When the bond scission of adsorbed CF$_{2}$O that gives CF$_{2}$* and O* on iridium (100) is calculated with r²SCAN+rVV10//rev-vdW-DF2 (remark: not checked against measurements), the reaction energy with each species adsorbed separately is -0.29 eV.
We ran r²SCAN+rVV10 on the etch step (*Ge)2(*GeH)GeCl + Cl(g) → (*Ge)2GeCl2 + *GeH• (Cl• breaking the Ge-Ge dimer bond) on Ge(100)-(2×1):H with one H on each dimer atom (1.28 nm² supercell) (remark: not checked against measurements; without the halogen atom's spin-orbit coupling) and found that its ΔE from the separated reactants to the product is -1.88 eV.
We ran ωB97M-V//r²SCAN+rVV10 with a CCSD(T) cluster correction on the etch step (*O)3SiF + HF(g) + NH3(g) → (*O)2SiF2 + *OH + NH3(g) (HF breaking the Si-O back bond, with NH3 as the proton's relay) on hydroxylated (101) surface of α-cristobalite SiO$_{2}$ with 4.9 single silanol groups nm⁻² (1.63 nm² supercell) (remark: not checked against measurements) and found that its reaction energy ΔE = E(separated products) − E(separated reactants) is 0.17 eV and its energy of the adsorbed products relative to the separated reactants, before desorption is -0.41 eV.
We ran RPBE//rev-vdW-DF2 on the reaction MoCl5* → MoCl4* + Cl* on Mo(321) precovered with 7.2 Cl per nm² (1.11 nm² cell) (remark: this method puts whole depositions too far uphill; the layer rearranges into a higher form than its reference, and a lower one may exist; an adsorbed state may be short-lived; it may split as it lands) and found that its reaction energy with each species adsorbed separately is -1.58 eV.
When the ligand transfer Cl* + Al(CH3)3 → CH3* + AlCl(CH3)2, which hands CH3 to a top Cu atom (originally bonded to 3 Cl) on CuCl(110) surface (1.60 nm² supercell) is calculated with rev-vdW-DF2//r²SCAN+rVV10 (remark: not checked against measurements; the product has a lower form; the whole slab distorted, so it may not be the real surface), the reaction energy from the most stable bound state found to the separated products is 1.23 eV.
When the reaction Al(CH3CH(CH2)CH3)(acac)* → Al(acac)* + CH3CH(CH2)CH3* on Al-terminated Ni2Al3(10-11) (acac: acetylacetonate) is calculated with rev-vdW-DF2 (remark: this method puts whole depositions too far uphill), the reaction energy with each species adsorbed separately is 0.31 eV.
When the etch step (*Cl)2(*O)2(*OH)3YCl → the surface without it + YCl3(g) (YCl3 leaving; once the site has reacted with 3 HCl) on pristine bixbyite Y$_{2}$O$_{3}$(111) (cell area 1.94 nm²) is calculated with rev-vdW-DF2//r²SCAN+rVV10 (remark: not checked against measurements; it's only for a move to another site), the reaction energy with the products still on the surface, before desorption is 1.43 eV.
When the reaction TiCp2(NH)* + H* → TiCp(NH)* + CpH* on N/Ti-terminated TiN(100) is calculated with rev-vdW-DF2 (remark: this method puts whole depositions too far uphill), the reaction energy with each species adsorbed separately is 0.49 eV.
When the reaction Ni(CH3CH(CH3)NCHCHNC(CH3)CH3)(iPr-dad)* → Ni(iPr-dad)* + CH3CH(CH3)NCHCHNC(CH3)CH3* on Ni/Si-terminated NiSi(010) (axes b < a < c) (iPr-dad: 1,4-diisopropyl-1,4-diazabutadiene) is calculated with r²SCAN+rVV10//rev-vdW-DF2 (remark: this method puts whole depositions too far uphill; the surface itself rearranges), the reaction energy with each species adsorbed separately is -2.13 eV.
When the reaction (MeCp)* → cyclo[C(CH2)CHCHCHCH]* + H* on Si-terminated ZrSi2(021) (axes c < a < b) is calculated with optB88-vdW//rev-vdW-DF2 (remark: not checked against measurements), the reaction energy with each species adsorbed separately is -0.36 eV.
When the reaction F* + BF2* → BF3 (ligand's removal by a reducing agent's fragment; following BF3 → BF2* + F*; the grafted B is bonded to one Pt of the surface) on pristine Pt(111) surface (1.07 nm² supercell) is calculated with RPBE//r²SCAN+rVV10 (remark: not checked against measurements; its electronic state is in doubt), the overall reaction energy, products separated is -1.64 eV, the reaction energy ΔE before by-product desorption, products adsorbed is -1.44 eV and the E$_{des}$ (product) is -0.21 eV.
We ran RPBE//rev-vdW-DF2 on the reaction Zr(CH3CH(CH2)CH3)CpCl2* + H* → ZrCpCl2* + CH3CH(CH3)CH3* on Al-terminated D023-ZrAl3(110) (remark: this method puts whole depositions too far uphill) and found that its reaction energy with each species adsorbed separately is -1.63 eV.
We ran RPBE//rev-vdW-DF2 on the reaction Zn(iPr-amd)(C2H5)* → Zn(iPr-amd)* + C2H5* on Co(0001) (iPr-amd: N,N'-diisopropylacetamidinate) (remark: this method puts whole depositions too far uphill) and found that its reaction energy with each species adsorbed separately is 0.10 eV.
We ran optB88-vdW//rev-vdW-DF2 on the reaction CH3OH* → CH3* + OH* on Rh(111) precovered with 1.3 acac per nm² (1.57 nm² cell, acac: acetylacetonate) (remark: not checked against measurements) and found that its reaction energy with each species adsorbed separately is 0.03 eV.
When the etch step (*Ge)(*GeH)(*Si)SiH → the surface without it + SiH2(g) (SiH2 leaving, with its neighbour's H) on Si0.5Ge0.5(100)-(2×1), with one H on each dimer atom (at the Si that starts bonded to H at 1.49, Si at 2.36, Ge at 2.40 and Ge at 2.45 Å, whose 2.40 Å bond breaks, whose 2.36 Å bond breaks, whose 2.45 Å bond breaks, 1.22 nm² cell) is calculated with r²SCAN+rVV10 (remark: this method missed its lab check on desorption; for the first to leave a perfect terrace; one random arrangement of the alloy; other bonds change too), the reaction energy (products separated) is 5.78 eV.
We ran optB88-vdW//rev-vdW-DF2 on the reaction CH3O* → HCHO* + H* on Si/Ti-terminated Ti5Si3(0001) (remark: not checked against measurements; the program warned about an electronic state) and found that its reaction energy with each species adsorbed separately is -0.65 eV.
When the decomposition of SiHCl$_{3}$* to SiHCl$_{2}$* + Cl* over silicon-terminated tetragonal MoSi$_{2}$(112) with preadsorbed oxygen (12.1 atoms/nm²) (supercell area of 1.24 nm²) is calculated with r²SCAN+rVV10//rev-vdW-DF2 (remark: not checked against measurements; the surface itself rearranges; the layer has a lower arrangement that the search missed; may include a further rebuilding of the surface), the reaction energy with each species adsorbed separately is -0.06 eV.
When SiH$_{3}$CH$_{3}$(ads) → CH$_{3}$(ads) + SiH$_{3}$(ads) on Mo$_{3}$Si(110) (Si termination, Br precoverage 7.4 nm⁻²) (supercell area of 1.35 nm²) is calculated with rev-vdW-DF2 (remark: not checked against measurements; the layer rearranges into a higher form than its reference, and a lower one may exist; an adsorbed state may be short-lived), the reaction energy with each species adsorbed separately is 1.17 eV.
We ran rev-vdW-DF2 on the step CH$_{3}$NCH$_{2}$* → CH$_{3}$N* + CH$_{2}$* on the θ phase of CuAl$_{2}$, (101) facet, Al/Cu-terminated (remark: not checked against measurements) and found that its reaction energy with each species adsorbed separately is -0.20 eV.
We ran optB88-vdW//rev-vdW-DF2 on the elementary reaction cyclo[CH$_{2}$CH$_{2}$CHCHCHCHCHCH]_ads → cyclo[CH$_{2}$CHCHCHCHCHCHCH]_ads + H_ads over Al/Cu-terminated eta2-CuAl(001) (axis setting b < c < a) (remark: not checked against measurements) and found that its reaction energy with each species adsorbed separately is 0.33 eV.
We ran r²SCAN+rVV10 on the reaction O-H* + ZrCl4 → O-ZrCl3* + HCl (first ligand exchange) on hydroxylated hexagonal La2O3(0001), with 10.0 OH per nm² (1.20 nm² cell) (remark: not checked against measurements) and found that its net reaction energy including product desorption, from separated reactants to separated products is -2.54 eV, its energy of the separated products relative to the separated reactants, at the best site found is -2.73 eV, its E(adsorbed products) − E(separated reactants), before desorption is -3.21 eV and its E$_{des}$ (product) is 0.67 eV.
We ran optB88-vdW//rev-vdW-DF2 on RuO(OH)(ads) → RuO$_{2}$(ads) + H(ads) on RuAl(110) with mixed Al/Ru termination (remark: this method puts whole depositions too far uphill) and found that its reaction energy with each species adsorbed separately is -0.11 eV.
When the reaction SiIN(CH3)2* → SiN(CH3)2* + I* on Si-terminated Mo5Si3(110) is calculated with r²SCAN+rVV10//rev-vdW-DF2 (remark: not checked against measurements), the reaction energy with each species adsorbed separately is -0.91 eV.
We ran rev-vdW-DF2 on the reaction Hf(N(CH3)2)Cp(NH)* → Hf(N(CH3)2)CpN* + H* on Hf/N-terminated HfN(100) (remark: this method puts whole depositions too far uphill) and found that its reaction energy with each species adsorbed separately is 0.38 eV.